According to r²SCAN, an In atom (neighbours O at 2.09, 2.14, 2.22, 2.22, 2.37 and 2.42 Å; nearest metal Ga at 3.03 Å; 4.07 Å from the defect) at an O vacancy with one H 2.9 Å away (charge 0; as H on metal; the missing O was bonded to 3 In and 1 Ga; the metals nearest to the vacant site are In at 1.8 Å, In at 2.2 Å, Ga at 2.2 Å, In at 3.4 Å and In at 3.6 Å) in InGaZnO4 with an amorphous structure (remark: not checked against measurements; a learned potential made the glass; it may ionize in a larger cell; this method's Ga and In couplings were 30 to 70% too small in two measured radicals; the isotropic part lacks core polarization; this form is never the stable one in HSE06) has an isotropic hyperfine constant A_iso of ¹¹⁵In of 58.9 MHz, an A_min(¹¹⁵In) (hyperfine principal value of smallest magnitude) of 57.6 MHz, a ¹¹⁵In HFCC (intermediate-magnitude principal component) of 57.9 MHz and a strongest principal hyperfine coupling to the indium-115 nucleus of 61.2 MHz. At the HSE06 on r2SCAN geometries level, an In atom (neighbours O at 2.05, 2.10, 2.14, 2.40 and 2.49 Å; nearest metal Ga at 3.15 Å; 2.13 Å from the defect) at an O vacancy holding one H (charge 0; as H on metal; the missing O was bonded to 2 In and 2 Ga; nearest metals Ga at 2.0 Å, In at 2.1 Å, Ga at 2.2 Å, In at 2.2 Å and Zn at 3.4 Å) in amorphous InGaZnO_x (In/Ga/Zn molar ratio 2/3/1) (remark: not checked against measurements; a learned potential made the glass; it may ionize in a larger cell; this method's Ga and In couplings were 30 to 70% too small in two measured radicals; the isotropic part lacks core polarization; this form is never the stable one in HSE06) shows an isotropic hyperfine constant A_iso of ¹¹⁵In of 743 MHz, an A_min(¹¹⁵In) (hyperfine principal value of smallest magnitude) of 728 MHz, a ¹¹⁵In HFCC (intermediate-magnitude principal component) of 730 MHz and a strongest principal hyperfine coupling to the indium-115 nucleus of 771 MHz. At the LAK on r2SCAN geometries level, an In atom (neighbours O at 2.16, 2.16, 2.18, 2.19, 2.27 and 2.42 Å; nearest metal In at 3.22 Å; 6.21 Å from the defect) at an O vacancy holding one H (charge 0; as H on metal; the missing O was bonded to 2 In and 1 Ga; nearest metals Ga at 2.1 Å, In at 2.4 Å, In at 2.8 Å, In at 3.2 Å and In at 3.5 Å) in amorphous InGaZnO_x (In/Ga/Zn molar ratio 10/1/1) (remark: not checked against measurements; a learned potential made the glass; it may ionize in a larger cell; the isotropic part lacks core polarization; this form is never the stable one in HSE06) shows an isotropic hyperfine constant A_iso of ¹¹⁵In of 86.0 MHz, an A_min(¹¹⁵In) (hyperfine principal value of smallest magnitude) of 84.0 MHz, a ¹¹⁵In HFCC (intermediate-magnitude principal component) of 84.0 MHz and a strongest principal hyperfine coupling to the indium-115 nucleus of 92.0 MHz.